| Formula | Space group | Method | Remark | Result |
|---|---|---|---|---|
| SbTe3 | P4/mmm | N12 | doubtful | electronic density of states near the Fermi level (within about 0.2 eV) 0.543 states/eV per atom; average vF 11.95 10⁵ m/s |
| NiTa2Ti | P4mm | PBEsol | - | electronic density of states near the Fermi level (within about 0.2 eV) 0.830 states/eV per atom; average vF 2.138 10⁵ m/s; C11 299.7 GPa; C12 105.0 GPa; C13 169.7 GPa; C33 251.6 GPa |
| N3TaW2 | R32 | MS-B86bl | - | electronic density of states near the Fermi level (within about 0.2 eV) 0.453 states/eV per atom |
| HfAu2 | I4/mmm | SCAN+rVV10 | - | electronic density of states near the Fermi level (within about 0.2 eV) 0.435 states/eV per atom; average vF 3.711 10⁵ m/s |